Simulation summary

r2SCAN predicts that an In atom (bonded to 6 O at 2.05 to 2.42 Å) in low-density a-InGaZnO4 (ρ = 5.24 g/cm³) (no defects, quench #5) (remark: such values missed their lab check, which had only other elements; a learned potential made the glass) has an indium-115 quadrupolar coupling C_Q of -270 MHz and an EFG asymmetry parameter η of 0.63.